First-principles data

## Heusler InCu2Lu
PBE results
lowest zone-centre optic mode frequency (negative when imaginary): 108.4 cm^-1